| formula | space group | case | theory | remark | result |
|---|---|---|---|---|---|
| In5AlP2As4 | P3m1 | Ti substituting for In (site 2 of 5), 20% Ti | TASK | - | calculated gap between the highest occupied and lowest unoccupied levels 0.000 eV |
| Pd-Cu-Ga compound Pd$_7$Cu$_4$Ga | P$\bar{3}$m1, no. 164 | (10$\bar{1}$0) facet, 11.0 Å film | HISS | doubtful: it includes the strain energy of another functional's geometry | surface energy γ 1.46 J m⁻² |
| manganese cobalt oxide (MnCoO$_4$) | C2/m, no. 12 | two-dimensional (2D) nanosheet, 2 layers | rVV10 | doubtful | near-Fermi-level density of states (DOS, window half-width ≈ 0.2 eV) 0.447 states/eV per atom; spin polarisation near the Fermi level 96.67 %; maximum local spin moment 2.496 μB |
| Sc$_3$SiC | Pm$\bar{3}$m, no. 221 | point defect In$_{Si}$, 1 in 7 | DFT-PBEsol | - | near-Fermi-level density of states (DOS, window half-width ≈ 0.4 eV) 0.408 states/eV per atom |
| SrO3 | Aea2 | (100) surface, 11.7 Å film | r²SCAN+SOC | - | surface energy γ 0.55 J m⁻² |
| strontium sulfide (SrS$_2$) | C2/c, no. 15 | point defect S$_{i}$[0], 24-atom cell, Sr-rich | DFT-HSE06 | doubtful: it includes the strain energy of another functional's geometry | defect formation energy 3.51 eV |
| Na-Ba-Hg-Bi compound NaBaHgBi | F$\bar{4}$3m, no. 216 | (110) facet, 5.7 Å film | DFT-PBEsol | - | surface energy γ 0.39 J m⁻² |
| CuIrGeS4 | Imma | - | DFT-HSE06 | - | calculated largest spacing between adjacent energy levels near the Fermi level 1.371 eV; calculated gap between the highest occupied and lowest unoccupied levels 1.371 eV |
| lanthanum platinum aluminum germanide (La$_2$Pt$_4$AlGe$_3$) | P$\bar{4}$m2, no. 115 | point defect V$_{Pt}$[0] (site 2 of 3), 30-atom cell | DFT-r2SCAN | doubtful: the cell may not be fully relaxed | mean outward displacement of first-shell atoms from the defect site -0.057 angstrom; maximum change in position of a host atom 0.072 angstrom |
| Ti-Mo-Al compound TiMo$_2$Al$_2$ | P4/mbm, no. 127 | - | r²SCAN+SOC | - | ΔH$_f$ -0.27 eV atom⁻¹ |
| Ba-Ca-Ir-Zn compound BaCaIrZn$_6$ | P3m1, no. 156 | - | r²SCAN+SOC | - | near-Fermi-level density of states (DOS, window half-width ≈ 0.4 eV) 0.429 states/eV per atom |
| Cu-Sn compound Cu$_3$Sn | P6$_3$/mmc, no. 194 | (11$\bar{2}$0) facet, 5.5 Å film | r²SCAN+SOC | doubtful: it includes the strain energy of another functional's geometry | surface energy γ 0.95 J m⁻² |
| Ir-Co-Al compound IrCoAl$_2$ | - | slab cut parallel to the (110) plane, about 10 Å thick, with Ge for the outermost Al | DFT-HSE06 | - | near-Fermi-level density of states (DOS, window half-width ≈ 0.2 eV) 0.134 states/eV per atom |
| rubidium iron molybdenum oxide (RbFeMo$_2$O$_8$) | P$\bar{3}$, no. 147 | (10$\bar{1}$0) facet, 4.9 Å film | MACE-MPA-0 (machine-learned potential) | not the ground state | surface energy γ 0.34 J m⁻² |
| HfTiRh2Si2 | Pmn21 | - | vdW-DF-cx | - | ΔH$_f$ -1.03 eV atom⁻¹ |
| titanium vanadium tin sulfide (TiVSn$_2$S$_8$) | C2/m, no. 12 | neutral vanadium self-interstitial, 24-atom cell, from the pure elements | DFT-HSE06 | doubtful: it includes the strain energy of another functional's geometry | defect formation energy -4.09 eV |
| strontium ruthenium gallium oxide (Sr$_4$RuGaO$_8$) | Cmmm, no. 65 | - | vdW-DF | not the ground state; doubtful: it includes the strain energy of another functional's geometry | ΔH$_f$ -2.53 eV atom⁻¹ |
| Mn-Co-Ni compound Mn$_4$Co$_3$Ni | P4/mmm, no. 123 | (110) facet, 4.0 Å film | r²SCAN+rVV10 | doubtful: it includes the strain energy of another functional's geometry | surface energy γ 2.56 J m⁻² |
| manganese iron germanide (Mn$_3$Fe$_2$Ge$_3$) | P6$_3$/mcm, no. 193 | point defect Os$_{Fe}$, 1 in 8 | r²SCAN+rVV10 | - | near-Fermi-level density of states (DOS, window half-width ≈ 0.4 eV) 0.471 states/eV per atom; spin polarisation near the Fermi level -30.75 %; net magnetic moment of the simulation cell (spin only) 55.72 μB; maximum local spin moment 3.556 μB |
| Sc3In2GaN6 | P-3m1 | P substituting for N (next to 3 Ga and 3 In), 1 in 18 | DFT-PBEsol | - | calculated largest spacing between adjacent energy levels near the Fermi level 0.480 eV; calculated gap between the highest occupied and lowest unoccupied levels 0.480 eV |
| Sc$_3$AsS$_2$ | Immm, no. 71 | - | rMS-RPBEl | - | near-Fermi-level density of states (DOS, window half-width ≈ 0.4 eV) 0.432 states/eV per atom |
| strontium cobalt ruthenium germanide (SrCoRuGe$_2$) | I$\bar{4}$m2, no. 119 | - | r²SCAN+rVV10 | - | cell volume per atom 18.1 Å^3/atom |
| scheelite-type CaMoO$_4$ | I4$_1$/a, no. 88 | point defect K$_{Ca}$, 1 in 4 | DFT-r2SCAN | - | net magnetic moment of the simulation cell (spin only) 1 μB; maximum local spin moment 0.132 μB |
| lanthanum copper oxide (La$_2$Cu$_2$O$_5$) | Pbam, no. 55 | point defect Co$_{Cu}$, 1 in 8 | DFT-r2SCAN | - | near-Fermi-level density of states (DOS, window half-width ≈ 0.4 eV) 0.075 states/eV per atom; spin polarisation near the Fermi level -12.00 %; net magnetic moment of the simulation cell (spin only) 2 μB; maximum local spin moment 2.279 μB |